Simulation summary

crystal  space group  case  method  remark  result
BaSr<sub>2</sub>O<sub>3</sub>  No. 164  300 K  r²SCAN  -  lattice component of thermal conductivity (κ<sub>l</sub>) 4.2 W m-1 K-1; κ<sub>L</sub> (isotopically pure) 4.2 W m-1 K-1; lattice thermal conductivity including grain-boundary scattering (100 nm grains) 3.0 W m-1 K-1; thermal diffusivity of the lattice 2.1 mm²/s; constant-volume heat capacity 2.05 MJ/(m³ K); heat-capacity-weighted mean anharmonic linewidth relative to frequency (%) 3.8
lanthanum pentaphosphide  No. 11  300 K  r²SCAN  -  κ<sub>lat</sub> (a axis) 2.8 W m-1 K-1; phonon thermal conductivity along b 3.4 W m-1 K-1; LTC along the c-axis 1.7 W m-1 K-1
indium antimonate  No. 14  300 K  r²SCAN  -  lattice component of thermal conductivity (κ<sub>l</sub>) 21 W m-1 K-1; κ<sub>L</sub> (isotopically pure) 22 W m-1 K-1; lattice thermal conductivity including grain-boundary scattering (100 nm grains) 12 W m-1 K-1; thermal diffusivity of the lattice 8.5 mm²/s; constant-volume heat capacity 2.53 MJ/(m³ K); heat-capacity-weighted mean anharmonic linewidth relative to frequency (%) 0.93
Nb3B4  Immm  at 600 K  r²SCAN  metallic, and in good metals electrons carry most of the heat; by r2SCAN, their part is 74 W/(m K) at 300 K; the lattice part leaves out scattering by electrons, so may be too high  κ<sub>lat</sub> (a axis) 39 W m-1 K-1; phonon thermal conductivity along b 36 W m-1 K-1; LTC along the c-axis 23 W m-1 K-1
PtSe<sub>2</sub>O<sub>5</sub>  No. 15  300 K  r²SCAN+rVV10  -  κ<sub>lat</sub> (a axis) 2.4 W m-1 K-1; phonon thermal conductivity along b 3.5 W m-1 K-1; LTC along the c-axis 5.2 W m-1 K-1
GaAlN<sub>2</sub>  No. 156  600 K  r²SCAN  -  κ<sub>lat</sub> (a axis) 85 W m-1 K-1; phonon thermal conductivity along b 85 W m-1 K-1; LTC along the c-axis 52 W m-1 K-1
thiospinel Co<sub>2</sub>MnS<sub>4</sub>  -  600 K  r²SCAN  -  lattice component of thermal conductivity (κ<sub>l</sub>) 11 W m-1 K-1; κ<sub>L</sub> (isotopically pure) 11 W m-1 K-1; lattice thermal conductivity including grain-boundary scattering (100 nm grains) 6.8 W m-1 K-1; thermal diffusivity of the lattice 4.4 mm²/s; constant-volume heat capacity 2.49 MJ/(m³ K); heat-capacity-weighted mean anharmonic linewidth relative to frequency (%) 1.0
Cs<sub>5</sub>Nb<sub>2</sub>S<sub>4</sub>Cl<sub>9</sub>  No. 71  300 K  r²SCAN+rVV10  -  κ<sub>lat</sub> (a axis) 0.74 W m-1 K-1; phonon thermal conductivity along b 0.55 W m-1 K-1; LTC along the c-axis 0.68 W m-1 K-1
chalcopyrite magnesium germanium phosphide  -  300 K  r²SCAN  -  κ<sub>lat</sub> (a axis) 22 W m-1 K-1; phonon thermal conductivity along b 22 W m-1 K-1; LTC along the c-axis 26 W m-1 K-1
Ba2ZnSb2  Ibam  at 300 K  r²SCAN+rVV10  -  κ<sub>lat</sub> (a axis) 1.7 W m-1 K-1; phonon thermal conductivity along b 1.4 W m-1 K-1; LTC along the c-axis 2.0 W m-1 K-1
BaPt<sub>2</sub>P<sub>3</sub>  No. 14  300 K  r²SCAN  -  κ<sub>lat</sub> (a axis) 2.8 W m-1 K-1; phonon thermal conductivity along b 2.6 W m-1 K-1; LTC along the c-axis 2.1 W m-1 K-1
mercuric amidochloride  No. 51  300 K  r²SCAN+rVV10  -  κ<sub>lat</sub> (a axis) 3.3 W m-1 K-1
Cu3NbTe2S2  Cmm2  at 600 K  r²SCAN  -  lattice component of thermal conductivity (κ<sub>l</sub>) 2.4 W m-1 K-1; κ<sub>L</sub> (isotopically pure) 2.4 W m-1 K-1; lattice thermal conductivity including grain-boundary scattering (100 nm grains) 1.7 W m-1 K-1; thermal diffusivity of the lattice 1.4 mm²/s; constant-volume heat capacity 1.73 MJ/(m³ K); heat-capacity-weighted mean anharmonic linewidth relative to frequency (%) 4.9
hexagonal gadolinium indate  -  600 K  r²SCAN  -  lattice component of thermal conductivity (κ<sub>l</sub>) 5.8 W m-1 K-1; κ<sub>L</sub> (isotopically pure) 5.9 W m-1 K-1; lattice thermal conductivity including grain-boundary scattering (100 nm grains) 3.7 W m-1 K-1; thermal diffusivity of the lattice 2.1 mm²/s; constant-volume heat capacity 2.72 MJ/(m³ K); heat-capacity-weighted mean anharmonic linewidth relative to frequency (%) 4.3
M'-lutetium tantalate  -  300 K  r²SCAN  -  lattice component of thermal conductivity (κ<sub>l</sub>) 4.8 W m-1 K-1; κ<sub>L</sub> (isotopically pure) 4.8 W m-1 K-1; lattice thermal conductivity including grain-boundary scattering (100 nm grains) 3.7 W m-1 K-1; thermal diffusivity of the lattice 1.8 mm²/s; constant-volume heat capacity 2.65 MJ/(m³ K); heat-capacity-weighted mean anharmonic linewidth relative to frequency (%) 2.3
K<sub>2</sub>Na<sub>2</sub>CeO<sub>4</sub>  No. 12  600 K  r²SCAN  -  κ<sub>lat</sub> (a axis) 1.6 W m-1 K-1; phonon thermal conductivity along b 2.8 W m-1 K-1; LTC along the c-axis 1.8 W m-1 K-1